We ran ωB97X-D3(BJ) on the product complex (PC) for the ligand exchange Ti(CH3)Cl3(g) + Al(CH3)3(g) → Ti(CH3)2Cl2(g) + Al(CH3)2Cl(g) (S = 0) and found that its molar entropy at 298 K and 1 bar referenced to the isolated reactants is -163.8 J/(mol K), its Cl–Al bond length (additional bond between the reactants) is 2.29 angstrom, its Mayer bond order (MBO) of the additional Cl–Al bond linking the reactants is 0.60 and its Hirshfeld fragment charge (first reactant) is 0.01 e.
We ran ωB97X-D3(BJ) on the reactant-side complex (gas-phase insertion, SiCl(CH3)3 + SiH2 → CH3SiH2SiCl(CH3)CH3) (S = 0) and found that its molar entropy at 298 K and 1 bar referenced to the isolated reactants is -125.0 J/(mol K), its Cl–Si bond length (additional bond between the reactants) is 2.47 angstrom, its Mayer bond order (MBO) of the additional Cl–Si bond linking the reactants is 0.44 and its Hirshfeld fragment charge (first reactant) is 0.24 e.
When the reactant-side complex (gas-phase insertion, SiHCl3 + SiH2 → SiH2ClSiHCl2) (S = 0) is calculated with ωB97X-D3(BJ), the molar entropy at 298 K and 1 bar referenced to the isolated reactants is -131.0 J/(mol K) and the Hirshfeld fragment charge (first reactant) is 0.18 e.
When the reactant complex of the gas-phase abstraction Co(tmeda)Cl2 + SiH3 → Co(tmeda)Cl + SiH3Cl (triplet; tmeda: tetramethylethylenediamine) is calculated with ωB97X-D3(BJ) (remark: spin-contaminated), the molar entropy at 298 K and 1 bar referenced to the isolated reactants is -170.4 J/(mol K), the Co–Si bond length (additional bond between the reactants) is 2.32 angstrom, the Mayer bond order (MBO) of the additional Co–Si bond linking the reactants is 0.72, the Cl–Si bond length (additional bond between the reactants) is 2.88 angstrom, the Mayer bond order (MBO) of the additional Cl–Si bond linking the reactants is 0.13 and the Hirshfeld fragment charge (first reactant) is 0.06 e.
When an intermediate of the gas-phase ligand exchange B(CH3)3 + BH3 → BH(CH3)2 + BH2CH3 (singlet, with both the old and the new bonds) is calculated with ωB97X-D3(BJ), the molar entropy at 298 K and 1 bar referenced to the isolated reactants is -161.4 J/(mol K), the B–B distance (additional bond between the reactants) is 1.80 angstrom, the B–B Mayer bond order (additional bond between the reactants) is 0.34 and the Hirshfeld fragment charge (first reactant) is 0.10 e.
When the reactant complex of the gas-phase protolysis CuCl + CH3CH(CH3)OH → Cu(CH3CH(CH3)O) + HCl (S = 0) is calculated with ωB97X-D3(BJ), the molar entropy at 298 K and 1 bar referenced to the isolated reactants is -146.8 J/(mol K) and the Hirshfeld fragment charge (first reactant) is -0.22 e.
We ran ωB97X-D3(BJ) on the product complex of the gas-phase ligand exchange Cu(Me-amd) + SiH2Cl2 → CuCl + SiH2ClN(C(CH3)(NCH3))(CH3) (singlet; Me-amd: N,N'-dimethylacetamidinate) and found that its molar entropy at 298 K and 1 bar referenced to the isolated reactants is -177.9 J/(mol K) and its Hirshfeld fragment charge (first reactant) is 0.37 e.
We ran ωB97X-D3(BJ) on the product complex (PC) for the ligand exchange SiHCl3(g) + AlI3(g) → SiCl3I(g) + AlHI2(g) (S = 0) and found that its molar entropy at 298 K and 1 bar referenced to the isolated reactants is -167.3 J/(mol K), its Si–Al bond length (additional bond between the reactants) is 2.98 angstrom, its Mayer bond order (MBO) of the additional Si–Al bond linking the reactants is 0.16 and its Hirshfeld fragment charge (first reactant) is -0.12 e.
When an intermediate of the gas-phase ligand exchange Rh(CH2CHCH2)3 + AlCl3 → Rh(CH2CHCH2)2Cl + Al(CH2CHCH2)Cl2 (singlet, with both the old and the new bonds) is calculated with ωB97X-D3(BJ), the molar entropy at 298 K and 1 bar referenced to the isolated reactants is -177.8 J/(mol K) and the Hirshfeld fragment charge (first reactant) is 0.33 e.
We ran ωB97X-D3(BJ) on the product complex of the gas-phase protolysis RuCp2 + N2H4 → Ru(NH2NH)Cp + CpH (S = 0) and found that its molar entropy at 298 K and 1 bar referenced to the isolated reactants is -156.2 J/(mol K) and its Hirshfeld fragment charge (first reactant) is -0.01 e.
We ran ωB97X-D3(BJ) on the reactant complex of the gas-phase ligand exchange CuCl + Al(N(CH3)2)3 → Cu(N(CH3)2) + Al(N(CH3)2)2Cl (S = 0) and found that its molar entropy at 298 K and 1 bar referenced to the isolated reactants is -148.0 J/(mol K), its Cu–Al bond length (additional bond between the reactants) is 2.58 angstrom, its Mayer bond order (MBO) of the additional Cu–Al bond linking the reactants is 0.13 and its Hirshfeld fragment charge (first reactant) is -0.14 e.
We ran ωB97X-D3(BJ) on the product complex (PC) for the ligand exchange NbI5(g) + AlH3(g) → NbHI4(g) + AlH2I(g) (S = 0) and found that its molar entropy at 298 K and 1 bar referenced to the isolated reactants is -141.3 J/(mol K), its Nb–Al bond length (additional bond between the reactants) is 3.04 angstrom, its Mayer bond order (MBO) of the additional Nb–Al bond linking the reactants is 0.29, its Nb–H bond length (additional bond between the reactants) is 1.84 angstrom, its Mayer bond order (MBO) of the additional Nb–H bond linking the reactants is 0.49 and its I–Al bond length (additional bond between the reactants) is 2.57 angstrom.
When an intermediate of the gas-phase oxidative addition RuH2(PF3)3 + H2 → RuH4(PF3)3 (singlet, with both the old and the new bonds) is calculated with ωB97X-D3(BJ), the molar entropy at 298 K and 1 bar referenced to the isolated reactants is -117.5 J/(mol K) and the Hirshfeld fragment charge (first reactant) is -0.04 e.
We ran ωB97X-D3(BJ) on the product complex of the gas-phase ligand exchange MoCl4 + AlH(CH3)2 → MoHCl3 + Al(CH3)2Cl (triplet) and found that its molar entropy at 298 K and 1 bar referenced to the isolated reactants is -162.2 J/(mol K), its Cl–Al bond length (additional bond between the reactants) is 2.34 angstrom, its Mayer bond order (MBO) of the additional Cl–Al bond linking the reactants is 0.50, its Hirshfeld fragment charge (first reactant) is 0.00 e and its sum of atomic spin populations over the first reactant is 1.98.
When the product complex of the gas-phase reaction Zr(N(CH3)2)4 + HOSiH2OSiH2OH → Zr(OSiH2OSiH2OH)(N(CH3)2)3 + HN(CH3)2 (singlet; path: proton relay through the neighboring OH; second reactant: a molecular model of a pair of neighbouring silanols; surface modeled: silica) is calculated with ωB97X-D3(BJ), the molar entropy at 298 K and 1 bar referenced to the isolated reactants is -243.7 J/(mol K), the Zr–O bond length (additional bond between the reactants) is 2.51 angstrom, the Mayer bond order (MBO) of the additional Zr–O bond linking the reactants is 0.29 and the Hirshfeld fragment charge (first reactant) is 0.15 e.
We ran ωB97X-D3(BJ) on the pre-reaction adduct of CH3CH2OH with the OSiH2OSiH2OSiH2OSiH2 ring en route to CH3CH2OSiH2OSiH2OSiH2OSiH2OH in the gas phase (singlet; second reactant: a molecular model of a siloxane ring of four Si; surface modeled: silica) and found that its molar entropy at 298 K and 1 bar referenced to the isolated reactants is -161.8 J/(mol K) and its Hirshfeld fragment charge (first reactant) is 0.14 e.
We ran ωB97X-D3(BJ) on the reactant complex of the gas-phase reaction Si(CH3)2(N(CH3)2)2 + cyclo[OSiH2OSiH2OSiH2] → Si(CH3)2(N(CH3)2)(OSiH2OSiH2OSiH2N(CH3)2) (singlet; second reactant: a molecular model of a siloxane ring of three Si; surface modeled: silica) and found that its molar entropy at 298 K and 1 bar referenced to the isolated reactants is -202.7 J/(mol K) and its Hirshfeld fragment charge (first reactant) is 0.24 e.
When the reactant complex of the gas-phase ligand exchange MoO2Br2 + SiH3N(CH3)2 → MoO2(N(CH3)2)Br + SiH3Br (singlet) is calculated with ωB97X-D3(BJ), the molar entropy at 298 K and 1 bar referenced to the isolated reactants is -198.9 J/(mol K) and the Hirshfeld fragment charge (first reactant) is -0.19 e.
When the reactant complex of the gas-phase protolysis Ir(EtCp)(cod) + HCOOH → Ir(HCOO)(cod) + EtCpH (singlet; EtCpH: 1-ethylcyclopentadiene, cod: 1,5-cyclooctadiene) is calculated with ωB97X-D3(BJ), the molar entropy at 298 K and 1 bar referenced to the isolated reactants is -163.7 J/(mol K) and the Hirshfeld fragment charge (first reactant) is 0.05 e.
When the reactant complex of the gas-phase reaction HfCpCl3 + Si(OSiH3)3 → HfCpCl2 + SiCl(OSiH3)3 (doublet; second reactant: a molecular model of an E′ centre, which is a threefold Si with an unpaired electron; surface modeled: silica) is calculated with ωB97X-D3(BJ), the molar entropy at 298 K and 1 bar referenced to the isolated reactants is -237.3 J/(mol K), the Hf–Si bond length (additional bond between the reactants) is 2.94 angstrom, the Mayer bond order (MBO) of the additional Hf–Si bond linking the reactants is 0.40, the Hirshfeld fragment charge (first reactant) is 0.05 e and the sum of atomic spin populations over the first reactant is 0.45.
When the reactant complex of the gas-phase reaction MoOF4 + SiH3OSiOSiH3 → MoO(SiF(OSiH3)2)F3 (singlet; second reactant: a molecular model of a twofold Si, which is a silylene; surface modeled: silica) is calculated with ωB97X-D3(BJ), the molar entropy at 298 K and 1 bar referenced to the isolated reactants is -174.6 J/(mol K), the Mo–O bond length (additional bond between the reactants) is 2.32 angstrom, the Mayer bond order (MBO) of the additional Mo–O bond linking the reactants is 0.25 and the Hirshfeld fragment charge (first reactant) is 0.00 e.
When an intermediate in the gas-phase formation of RuH(CH2CHCHCH2)(SiHCl2)(CO)2 from Ru(CH2CHCHCH2)(CO)2 and SiH2Cl2 via oxidative addition (singlet spin state, old bonds retained alongside the new) is calculated with ωB97X-D3(BJ), the molar entropy at 298 K and 1 bar referenced to the isolated reactants is -187.1 J/(mol K) and the Hirshfeld fragment charge (first reactant) is 0.23 e.
We ran ωB97X-D3(BJ) on the reactant complex of the gas-phase ligand exchange Cu(Me-amd) + Si2H6 → CuH + CH3NC(CH3)N(CH3)SiH2SiH3 (singlet; Me-amd: N,N'-dimethylacetamidinate) and found that its molar entropy at 298 K and 1 bar referenced to the isolated reactants is -155.9 J/(mol K), its Cu–Si bond length for the shorter additional bond between the two reactants is 2.24 angstrom, its MBO(Cu–Si) for the shorter additional inter-reactant bond is 0.67, its copper–silicon interatomic distance (longer additional reactant–reactant bond) is 2.27 angstrom, its Cu–Si Mayer bond order (longer extra bond linking the reactants) is 0.67 and its Hirshfeld fragment charge (first reactant) is 0.11 e.
When the prereaction complex for the ligand exchange MoCl5(g) + Zn(C2H5)2(g) → Mo(C2H5)Cl4(g) + Zn(C2H5)Cl(g) (multiplicity: doublet) is calculated with ωB97X-D3(BJ), the molar entropy at 298 K and 1 bar referenced to the isolated reactants is -175.9 J/(mol K), the Hirshfeld fragment charge (first reactant) is 0.17 e and the sum of atomic spin populations over the first reactant is 0.99.
When the encounter complex for gas-phase formation of Nb(N(CH3)2)I4 and SiH3I from NbI5 and SiH3N(CH3)2 by ligand exchange (S = 0) is calculated with ωB97X-D3(BJ), the molar entropy at 298 K and 1 bar referenced to the isolated reactants is -204.7 J/(mol K) and the Hirshfeld fragment charge (first reactant) is -0.06 e.
We ran ωB97X-D3(BJ) on an intermediate of the gas-phase ligand exchange MoI4 + AlH3 → MoHI3 + AlH2I (triplet, with both the old and the new bonds, off the path) and found that its molar entropy at 298 K and 1 bar referenced to the isolated reactants is -135.7 J/(mol K), its Mo–Al bond length (additional bond between the reactants) is 2.98 angstrom, its Mayer bond order (MBO) of the additional Mo–Al bond linking the reactants is 0.25, its Hirshfeld fragment charge (first reactant) is 0.12 e and its sum of atomic spin populations over the first reactant is 1.97.
We ran ωB97X-D3(BJ) on the reactant complex of the gas-phase oxidative addition NbCp(CO)3 + HCl → NbHCpCl(CO)3 (singlet) and found that its molar entropy at 298 K and 1 bar referenced to the isolated reactants is -130.7 J/(mol K) and its Hirshfeld fragment charge (first reactant) is -0.20 e.
We ran ωB97X-D3(BJ) on the pre-reactive complex in the gas-phase reaction of Si(OCH3)3(CH2CH2CH3) with SiF(OSiH3)3 to give SiF(OCH3)2(CH2CH2CH3) and Si(OCH3)(OSiH3)3 (singlet; second reactant: a molecular model of a fluoride; surface modeled: silica) and found that its molar entropy at 298 K and 1 bar referenced to the isolated reactants is -207.6 J/(mol K) and its Hirshfeld fragment charge (first reactant) is 0.11 e.